Calculated properties

Within WC, Mg3 O2 Te1 in No. 164 is found to have a N(E) within ~0.2 eV of EF of 0.199 states/eV per atom.
Within HSE06@PBE, WMoO6 in P21 is found to have a calculated E_gap of 3.05 eV.
Within HSE06@PBE, Cl1 Li4 N1 in No. 166 is found to have a calculated E_gap of 2.88 eV.
Within PBEsol, Mg2 S3 Se1 Zn2 in No. 1 (P1 ordering, 50% unlike pairs) is found to have an energy per atom referenced to the Cm-ordered phase with 58% unlike pairs of 11.48 meV/atom.
Within SevenNet-l3i5 (machine-learned potential), the magnesium cadmium zinc oxide MgCd₂ZnO₄ in No. 156 is found to have a ΔHf of -1.47 eV per atom.
ordered Hf₀.₅Zr₀.₅N in No. 99 was studied in rSCAN, where its N(E) within ~0.4 eV of EF equals 0.295 states/eV per atom.
Within PBE, spinel tritin tetranitride is found to have a calculated Eg^dir of 0.510 eV. Measurements on it find a band gap of 1.55 eV (γ, spinel).
Within PBEsol, ordered Cd₀.₂₅Zn₀.₇₅O in No. 156 is found to have a C44 of 23.64 GPa, a polycrystalline Poisson's ratio ν (Hill average) of 0.391, a polycrystalline longitudinal sound velocity of 5.321 km/s, a S-wave velocity of the polycrystalline material of 2.255 km/s and a θD from elastic constants of 324.9 K.
open-framework Si (Si24) in Cmcm was studied in spline MEAM (force field), where its G_VRH equals 47.65 GPa, its polycrystalline Young's modulus (Hill) equals 125.2 GPa, its E − E(diamond structure) equals 181.8 meV/atom, its polycrystalline Poisson's ratio ν (Hill average) equals 0.313, its Vickers hardness (empirical model) equals 7.195 GPa and its polycrystalline longitudinal sound velocity equals 8.888 km/s. In experiments on Si (Fd-3m), the shear modulus is 66.6 GPa (isotropic aggregate from single-crystal elastic constants), the Poisson's ratio is 0.279, the Vickers hardness is 11.7 GPa (175 g load) and the longitudinal speed of sound is 8430 m/s. In experiments on Si (diamond, Fd-3m), the Young's modulus is 160 GPa.
Within PBE, cinnabar-type mercury(II) telluride is found to have a lowest q = 0 optical phonon frequency ν_opt (minus sign if imaginary) of 16.94 cm-1.
BaSrSi4 in P-3m1 was studied in PBEsol, where its ΔHf equals -0.41 eV per atom.
Within CHGNet 0.3.0 (machine-learned potential), the Cu-In-Al compound CuInAl in No. 38 (remark: doubtful: it relaxed to a cell whose proportions differ from the given one's by over 8%) is found to have an average volume per atom of 17.6 A^3/atom.